DFT results

Crystal & Symmetry & Theory & Remark & Energy of formation [eV/atom] \\
\hline
rhombohedral BiFeO₃ & - & GGA-PBEsol & not the ground state; doubtful: it includes the strain energy of another functional's geometry & -1.20 \\
MgCdZnS2O & Cmc21 & PBE+D3(BJ) & - & -1.25 \\